First-principles data

InSc<sub>3</sub>N<sub>4</sub> (Pm-3m) (-0.8% biaxial strain in the (001) plane) was studied in WC, where its orientationally averaged effective hole mass (harmonic average) equals 0.530 mₑ, its strain energy equals 2.060 meV/atom and its direction-averaged in-plane stress σ<sub>ip</sub> (positive for tension) equals -3.505 GPa.

PtFe<sub>3</sub> (R-3m) was studied in DFT (LDA), where its ΔH<sub>f</sub> equals 0.08 eV atom⁻¹.

Within PW91, AlRhCo (P3m1) is found to have a mean density of states in a window of roughly ±0.2 eV centred on E<sub>F</sub> of 0.863 states/eV per atom, a mean Fermi speed of 2.994 10⁵ m/s, a spin polarisation in the vicinity of the Fermi level of -34.76 % and a maximum site-projected spin moment of 0.960 μB.

C54-TiSi<sub>2</sub> (at 9 GPa) was studied in DFT-r2SCAN, where its mean density of states in a window of roughly ±0.2 eV centred on E<sub>F</sub> equals 0.327 states/eV per atom and its melting point equals 2142 K. Experimentally, TiSi2 (Fddd) at ambient pressure has a melting point of 1540 °C (approximate).

Within HSE03, TaAgO<sub>3</sub> (R-3c) is found to have a calculated lowest direct bandgap of 3.157 eV.

Within DFT-PBE, Ag3BO3 (R-3c) (+1.5% biaxial strain in the (0001) plane) is found to have a conduction-band effective mass of 0.57 mₑ.

Within MACE-MPA-0 (machine-learned potential), Pb2ZrTiO6 (P4/mmm) (at 5 GPa, started as Cmmm) is found to have a ΔH relative to P4/mmm of 0.000 meV/atom.

Within rSCAN, ScGe<sub>2</sub>SbTe<sub>5</sub> (P3m1) (+1.6% uniaxial strain along [1-100]) is found to have a calculated lowest direct bandgap of 0.345 eV.

Al<sub>4</sub>GaBN<sub>6</sub> (P3m1) was studied in PET-OMat-S (machine-learned potential), where its G<sub>Hill</sub> equals 72.42 GPa, its VRH-averaged elastic modulus E equals 193.8 GPa, its elastic stiffness constant C<sub>11</sub> equals 286.9 GPa, its elastic stiffness constant C<sub>12</sub> equals 203.3 GPa, its elastic stiffness constant C<sub>13</sub> equals 99.59 GPa and its elastic stiffness constant C<sub>33</sub> equals 421.7 GPa.

Ga<sub>2</sub>Zr<sub>3</sub> (P4/mbm) (+1.5% biaxial strain in the (001) plane, other dimensions held) was studied in DFT-PBEsol, where its mean density of states in a window of roughly ±0.2 eV centred on E<sub>F</sub> equals 1.102 states/eV per atom and its direction-averaged in-plane stress σ<sub>ip</sub> (positive for tension) equals 3.806 GPa.

Within PBE+D3(BJ), ZrCaO<sub>2</sub>I<sub>2</sub> (P4mm) (remark: doubtful) is found to have an orientationally averaged effective hole mass (harmonic average) of 0.695 mₑ.

Within DFT-PBE, ScYBN<sub>3</sub> (Imm2) (remark: doubtful: it includes the strain energy of another functional's geometry) is found to have a ΔH<sub>f</sub> of -0.99 eV atom⁻¹.

GaInAsSb (Pmm2) was studied in DFT (LDA), where its V/N equals 27.7 Å3/atom.

CuCoLi<sub>2</sub>O<sub>4</sub> (I-4m2) was studied in DFT-r2SCAN, where its magnetic moment per atom equals 0.30 μB per atom.

Within GFN1-xTB (tight binding), Al3P2As (P3m1) (-1% uniaxial strain along [0001]) is found to have a strain energy of 0.835 meV/atom and a uniaxial tensile stress (negative in compression) of -1.249 GPa.

Within DFT-PBEsol, HfTiO4 (P-3m1) is found to have a ρ<sub>calc</sub> of 2.963 g/cm³, an avg. NN distance r<sub>NN</sub> of 1.845 Å, a unit cell dimension a of 6.113 Å, a c of 20.12 Å and an average Hf-site bond length (4 nearest neighbors) of 1.939 Å. In the lab, HfTiO4 (Pbcn) shows a density of 7.21 g/cm³.